Within MACE-MPA-0+D3(BJ) (machine-learned potential), Mg2CuGaSe4 (I-4) is found to have an elastic constant C44 of 29.41 GPa, a ν (Hill average) of 0.346, a polycrystalline longitudinal elastic wave velocity vl of 4.383 km/s, an aggregate shear-wave velocity VS of 2.127 km/s and a Debye temperature from elastic constants of 247.5 K.
Within MACE-MPA-0 (machine-learned potential), Cs5AuAs2 (R-3m) is found to have an elastic constant C44 of 3.00 GPa, a ν (Hill average) of 0.334, a polycrystalline longitudinal elastic wave velocity vl of 2.190 km/s, an aggregate shear-wave velocity VS of 1.094 km/s and a Debye temperature from elastic constants of 105.9 K.